Simulation summary

compound; space group; case; theory; result
Ag₂Cu₃Ni; P3̄m1; -; r2SCAN meta-GGA; lowest optical phonon at the zone centre (negative if imaginary) 48.01 cm⁻¹
GaLiSeS; I2₁2₁2₁; -; GGA-PBEsol; "lowest optical phonon at the zone centre (negative if imaginary) 83.06 cm⁻¹; mean electronic relative permittivity 5.550; long-wavelength refractive index (mean over directions) 2.356"
Al₃Cu₂NiScY₂; Amm2; -; GGA-PBEsol; "lowest optical phonon at the zone centre (negative if imaginary) 113.7 cm⁻¹; electron-phonon coupling constant λ 0.440; electrons' mean free path at 300 K 3.781 nm"
L12 TiPd3; Pm-3m; -3% uniaxial strain along [111]; GGA-PBEsol; lowest optical phonon at the zone centre (negative if imaginary) 137.0 cm⁻¹
Al₂Ga₃As₂Sb₃; R3m; -; GGA-PBEsol; lowest optical phonon at the zone centre (negative if imaginary) 34.26 cm⁻¹
Ac4N2O3; C2/m; -; r2SCAN meta-GGA; "lowest optical phonon at the zone centre (negative if imaginary) 50.22 cm⁻¹; mean electronic relative permittivity 5.115; long-wavelength refractive index (mean over directions) 2.262"
MnPtCaSi₂; I4̄m2; -; GGA-PBEsol; lowest optical phonon at the zone centre (negative if imaginary) 156.4 cm⁻¹
CaC2N2Se2; C2/c; +1.2% uniaxial strain along [010]; r2SCAN meta-GGA; lowest optical phonon at the zone centre (negative if imaginary) 49.19 cm⁻¹
Ga₂Al₃Sb₂As₃; Cm; -1% equibiaxial strain in (001); GGA-PBEsol; lowest optical phonon at the zone centre (negative if imaginary) 49.08 cm⁻¹
GaRhRuZr; F4̄3m; -; r2SCAN meta-GGA; lowest optical phonon at the zone centre (negative if imaginary) 179.0 cm⁻¹
WFeCoSi; F-43m; -; PET-OMat-S (machine-learned potential); lowest optical phonon at the zone centre (negative if imaginary) 164.8 cm⁻¹
Pt₂Ir; P3̄m1; -; r2SCAN meta-GGA; "lowest optical phonon at the zone centre (negative if imaginary) 80.52 cm⁻¹; resistivity from phonons at 300 K (in the basal plane) 10.72 μΩ cm; resistivity from phonons at 300 K (along c) 11.59 μΩ cm; electron-phonon coupling constant λ 0.541; electrons' mean free path at 300 K 4.777 nm"
SnSc₂ZnN₄; I4̄; -; GGA-PBEsol; "lowest optical phonon at the zone centre (negative if imaginary) 151.6 cm⁻¹; mean electronic relative permittivity 6.799; long-wavelength refractive index (mean over directions) 2.607; birefringence (extraordinary less ordinary index) 0.003"
ordered Sr₀.₂₅Ca₀.₇₅Ge; Cm; +1% axial strain in the [100] direction; r2SCAN meta-GGA; lowest optical phonon at the zone centre (negative if imaginary) 83.42 cm⁻¹
Al₂SSe₂; Cc; -; r2SCAN+D3(BJ); "lowest optical phonon at the zone centre (negative if imaginary) 74.57 cm⁻¹; mean electronic relative permittivity 5.088; long-wavelength refractive index (mean over directions) 2.256"
PtLaSi; I4₁md; -; HSE12; lowest optical phonon at the zone centre (negative if imaginary) 65.87 cm⁻¹
A7 Sb; -; +1% equibiaxial strain in (112̄0); SevenNet-l3i5 (machine-learned potential); lowest optical phonon at the zone centre (negative if imaginary) 94.64 cm⁻¹
Cu₂PtLa; R3m; -; r2SCAN meta-GGA; lowest optical phonon at the zone centre (negative if imaginary) 73.79 cm⁻¹
GeSb₂Te₄; R3m; +2% axial strain in the [112̄0] direction; r2SCAN+rVV10; lowest optical phonon at the zone centre (negative if imaginary) 34.33 cm⁻¹
FeB; Cmcm; +2.4% (001) biaxial strain, out-of-plane dimension fixed; r2SCAN meta-GGA; lowest optical phonon at the zone centre (negative if imaginary) 222.0 cm⁻¹
Al₂RaBr₆; R3; -; rVV10; lowest optical phonon at the zone centre (negative if imaginary) 23.13 cm⁻¹
AlY₂CaO; P4/mmm; -; GGA-PBEsol; "lowest optical phonon at the zone centre (negative if imaginary) 131.1 cm⁻¹; resistivity from phonons at 300 K (in the basal plane) 21.98 μΩ cm; resistivity from phonons at 300 K (along c) 31.56 μΩ cm; electron-phonon coupling constant λ 0.193; electrons' mean free path at 300 K 10.14 nm"
Ge₂Si₃C₂; R3m; at 2 GPa; MACE-MPA-0 (machine-learned potential); lowest optical phonon at the zone centre (negative if imaginary) 43.72 cm⁻¹
InN; -; -2.4% axial strain in the [112̄0] direction; DFT-LDA; lowest optical phonon at the zone centre (negative if imaginary) 81.11 cm⁻¹